Simulation summary

crystal & symmetry & theory & alloy formation enthalpy from the I4/mmm parent compounds CaFe$_{2}$Si$_{2}$ and CaCo$_{2}$Si$_{2}$ [meV per atom] & VRH Poisson's ratio & v$_{L}$ (polycrystal) [km s⁻¹] & shear sound speed (polycrystalline) [km s⁻¹] & Debye temperature Θ$_{D}$ from the average sound velocity [K] \\
\hline
Ca2Fe3CoSi4 & C222 & DFT (PBEsol) & -5.917 & 0.256 & 6.693 & 3.831 & 516.4 \\